Computed values

Nb2V3Ni (space group R-3m) was studied in RPA@r2SCAN, where its enthalpy of formation equals -0.09 eV per atom.
Within r2SCAN-L, ilmenite-type zinc metasilicate (space group R-3) is found to have an enthalpy of formation of -2.24 eV per atom. Experimentally, ZnSiO3 (phase not stated) has a formation enthalpy of -1260 kJ/mol (298 K).
Within DFT-HSE06, Ca2Ir (space group Fm-3m) is found to have an enthalpy of formation of -0.16 eV per atom.
Mg2Be2SSe3 (space group P3m1) was studied in PET-OMAD-S (machine-learned potential), where its enthalpy of formation equals -1.00 eV per atom.
Within DFT-HSE06, Pt2Pd3 (space group I4/mmm) is found to have an enthalpy of formation of -0.03 eV per atom.
TiNb3Mo2C3 (space group P3m1) was studied in MACE-MPA-0 (machine-learned potential), where its enthalpy of formation equals -0.43 eV per atom.
Within DFT-r2SCAN, Sr4As2N (space group I4/mmm) is found to have an enthalpy of formation of -1.11 eV per atom.
Within DFT (LDA), HfZrSn2Se8 (space group I-4m2) is found to have an enthalpy of formation of -0.65 eV per atom.